Simulation summary

rSCAN predicts that monoclinic Rb2HfBr4I2 (space group C2/m, no. 12) has a computed band gap of 3.15 eV.
CAM-B3LYP gives orthorhombic Cu2SiO3 (space group Cmc2_1, no. 36) (-0.8% isotropic strain within the (100) plane) a computed band gap of 6.09 eV.
HSE06 predicts that monoclinic Hf2N2O (space group C2/m, no. 12) has a computed band gap of 2.96 eV.
HSE06 gives monoclinic In2TaNbO8 (space group P2, no. 3) a computed band gap of 5.03 eV.